Hf3GeSe6S2, atomically thin sheet by PBE (remark: doubtful: the cell and its end members may not have kept one structure) -> ΔE_mix vs. isostructural 2D Ge2Se3S and 2D Hf2Se3S 32.87 meV/atom
HfGeSe3S, atomically thin sheet by r²SCAN+rVV10 (remark: doubtful: it includes the strain energy of another functional's geometry) -> ΔE_mix vs. isostructural 2D Ge2Se3S and 2D Hf2Se3S 84.87 meV/atom